Computed values

Ti3MoCo2Si3 (space group Amm2) by SevenNet-l3i5 (machine-learned potential) → bulk modulus 182 GPa
BeO (space group P42/mnm), Pt substituting for Be, 6.25% Pt by rev-vdW-DF2 → net spin moment of the cell 2 μB, largest spin moment on one atom 1.207 μB
Ca4SO3Cl4 (space group C2) by rev-vdW-DF2 (remark: doubtful: the cell and its end members may not have kept one structure) → energy of mixing from CaOCl and CaSCl in the C2/m structure 7.154 meV/atom
(100) BaPd2P4 surface (space group I4/mmm), film thickness 10.2 Å by rVV10 → surface energy 0.69 J/m²
(010) TiW3 surface (space group Immm), film thickness 6.6 Å by DFT-PBEsol → surface energy 3.27 J/m²
A15 Nb3Ir, point defect Ag_Ir, substituted fraction x = 1/8 by HSE12s → density of states within about 0.4 eV of the Fermi level 0.607 states/eV per atom
K2NiF4-type Ba2SnO4, point defect Bi_Sn, substituted fraction x = 1/5 by SOGGA → net spin moment of the cell 0.968 μB, largest spin moment on one atom 0.173 μB
AgCu9 (space group C2/m) by PET-MAD-S 1.6 (machine-learned potential) → bulk modulus 128 GPa
Mg5RhAg (space group P4/mmm), neutral Ag interstitial, 28-atom cell by mBEEF → density of states within about 0.4 eV of the Fermi level 0.392 states/eV per atom
LaBiRu2O6 (space group Imm2), neutral O vacancy (site 3 of 3), 30-atom cell by DFT-PBEsol → density of states within about 0.4 eV of the Fermi level 0.567 states/eV per atom, spin polarisation near the Fermi level -12.77 %, net spin moment of the cell 3.16 μB, largest spin moment on one atom 0.463 μB
Li2YBiTe4 (space group P2/m), point defect Sn_Bi, substituted fraction x = 1/4 by DFT-PBEsol → theoretical widest gap near the Fermi level 0.881 eV, theoretical gap between filled and empty levels 0.000 eV
Pt12Sn3Pb (space group Im-3m) by DFT (r2SCAN) → formation energy -0.32 eV per atom
Sc4In2AlN7 (space group Imm2), neutral point defect V_N (site 2 of 7), calculated in a cell of 28 atoms by DFT (r2SCAN) (remark: doubtful: the moment doesn't fit the electron count, so bands are partly filled on this k-mesh) → net spin moment of the cell 0.651 μB, largest spin moment on one atom 0.081 μB
(001) MoPd12 surface (space group Im-3), film thickness 3.7 Å by r2SCAN+SOC → density of states within about 0.2 eV of the Fermi level 1.346 states/eV per atom
(11-20) OsTlO3 surface (space group R-3), film thickness 8.2 Å by HISS → theoretical smallest direct gap 0.305 eV
Tl6SePo2 (space group C2/m) by r2SCAN-L → theoretical band gap 0.00 eV